* CSi7 (space group P3m1), (11-20) surface plane, 7.3 Å slab: WC ionisation energy 4.8 eV
* sodium bismuth sulfide, (11-20) surface slab, thickness ≈ 8 Å, indexed as {110} in the underlying cubic cell: DFT-PBE ionisation energy 4.7 eV
* indium arsenide, (110) surface slab, approximately 9 Å thick, with Sb on the outermost As sites: DFT-PBEsol ionisation energy 4.5 eV
* KMgSb (space group P4/nmm), (100) surface plane, 4.8 Å slab: HSE06@PBE ionisation energy 3.5 eV
* InS (space group P63/mmc), sheet, 2 layers: vdW-DF-C09 ionisation energy 6.1 eV
* tetragonal scheelite BVO, (001) surface plane, 8.7 Å slab: DFT-r2SCAN ionisation energy 7.4 eV
* AsGaInSb (space group R3m), (11-20) surface plane, 6.4 Å slab: DFT (LDA) ionisation energy 5.0 eV
* chalcopyrite CuGaTe2 (space group I-42d), (110) surface, 4.2 Å film: DFT-PBEsol ionisation energy 5.0 eV